DFT results

| crystal | symmetry | case | functional | result |
|---|---|---|---|---|
| Al1 As4 Ga3 In2 P2 | Cm | - | DFT (r2SCAN) | computed E<sub>gap</sub> 0.6 eV |
| Co1 Si2 Zr2 | C2/m | [100] axis strained by -3%, remaining dimensions unchanged | DFT (r2SCAN) | lowest optical phonon frequency at Γ (imaginary shown as negative) 118.1 cm⁻¹ |